Computed values

At the LDA level, La3AlC (space group Pm-3m) shows a density of states within about 0.2 eV of the Fermi level of 0.825 states/eV per atom.
At the r2SCAN level, Rb2InBi (space group Cmcm) (on the lattice of Rb2AuBi) shows a density of states within about 0.2 eV of the Fermi level of 0.982 states/eV per atom.
According to r2SCAN, TaInS2 (space group P-6m2) (+2.4% uniaxial strain along [0001], other dimensions held) has a density of states within about 0.2 eV of the Fermi level of 0.371 states/eV per atom, a mean Fermi velocity of 5.352 10⁵ m/s, a Drude plasma energy (mean over directions) of 3.963 eV, a Drude plasma energy (in the basal plane) of 4.373 eV, a Drude plasma energy (along c) of 2.979 eV and a resistivity times mean free path, ρλ (mean over directions) of 20.47 10⁻¹⁶ Ω m².
According to LDA, L12 Fe3Pt (space group #221) (+1.5% biaxial strain in the (111) plane) has a density of states within about 0.2 eV of the Fermi level of 1.328 states/eV per atom, a mean Fermi velocity of 2.754 10⁵ m/s, a spin polarisation near the Fermi level of -35.74 % and a largest spin moment on one atom of 2.586 μB. Experimentally, unstrained Fe3Pt (Cu3Au type, Pm-3m) has an ordered moment of 2.7 μB (for Fe, 4.2 K, atomically ordered).
According to PBEsol, Si5CGe4 (space group #119) (at 12 GPa) has a density of states within about 0.2 eV of the Fermi level of 0.102 states/eV per atom.
According to LDA (VWN), ZrNiAl-type LaPdSn (+4.5% uniaxial strain along [11-20]) has a density of states within about 0.2 eV of the Fermi level of 0.309 states/eV per atom.
At the vdW-DF level, B2 ZnMn (space group Pm-3m) (on the lattice of TaMn) shows a density of states within about 0.2 eV of the Fermi level of 0.779 states/eV per atom, a mean Fermi velocity of 3.391 10⁵ m/s, a spin polarisation near the Fermi level of -36.13 % and a largest spin moment on one atom of 3.335 μB. As measured, unstrained Mn0.50Zn0.50 (alloy, β1, CsCl type, Pm-3m) has an ordered moment of 3.4 μB (for Mn, canted, total Mn moment, neutron diffraction).
At the WC level, Hf2N (space group I41/amd) shows a density of states within about 0.2 eV of the Fermi level of 0.425 states/eV per atom.
At the r2SCAN level, LaZn2Al2 (space group #123) shows a density of states within about 0.2 eV of the Fermi level of 0.266 states/eV per atom, a Drude plasma energy (mean over directions) of 4.473 eV, a Drude plasma energy (in the basal plane) of 4.742 eV, a Drude plasma energy (along c) of 3.878 eV, a resistivity times mean free path, ρλ (mean over directions) of 19.36 10⁻¹⁶ Ω m² and a resistivity times mean free path, ρλ (in the basal plane) of 17.24 10⁻¹⁶ Ω m².
According to SCAN, IrPtGe4 (space group #123) has a density of states within about 0.2 eV of the Fermi level of 0.219 states/eV per atom.
At the r2SCAN+SOC level, La2AgIn3 (space group #156) (at 4.5 GPa) shows a density of states within about 0.2 eV of the Fermi level of 0.160 states/eV per atom.
According to rev-vdW-DF2, MgRhZn (space group #38) has a density of states within about 0.2 eV of the Fermi level of 0.258 states/eV per atom.
At the MS1 level, TiMo2TaSi4 (space group #25) (+1.5% uniaxial strain along [010]) shows a density of states within about 0.2 eV of the Fermi level of 0.436 states/eV per atom, an energy relative to the unstrained cell of 2.688 meV/atom and a uniaxial stress, positive in tension of 3.950 GPa.
At the WC level, LaMnFePb2 (space group #119) (remark: not the ground state) shows a density of states within about 0.2 eV of the Fermi level of 1.035 states/eV per atom, a spin polarisation near the Fermi level of -47.48 % and a largest spin moment on one atom of 3.620 μB.
According to MS0, PtAuAg2 (space group #99) has a density of states within about 0.2 eV of the Fermi level of 0.363 states/eV per atom and a mean Fermi velocity of 8.908 10⁵ m/s.
At the r2SCAN+rVV10 level, WRuNi2 (space group #119) shows a density of states within about 0.2 eV of the Fermi level of 0.785 states/eV per atom, a mean Fermi velocity of 3.045 10⁵ m/s, a Drude plasma energy (mean over directions) of 4.538 eV, a Drude plasma energy (in the basal plane) of 4.285 eV, a Drude plasma energy (along c) of 5.006 eV and a resistivity times mean free path, ρλ (mean over directions) of 10.04 10⁻¹⁶ Ω m².